{"formula": "RuReTa2", "sg": "Fm-3m, No. 225", "case": "(110) surface plane, 4.5 Å thick layer", "xc": "DFT (PBE)", "DOS within ~0.2 eV of E_F [states/eV per atom]": 0.732}